With r2SCAN+rVV10, we obtain for the added Zr atom (originally bonded to 6 F) carrying 2 NH2 (the surface has 2 F fewer) on β-ZrF4(100) + 1 ZrF4 unit (1.54 nm² cell) (remark: a state may be metastable) a q_Bader(Zr) of 2.74 e, a Σq_Bader over the ligands of -1.05 e, an outward shift of the Zr atom of 0.20 Å, a shortest Zr–surface bond length of 2.13 Å and a remaining surface coordination of the Zr atom, ligands excluded of 3.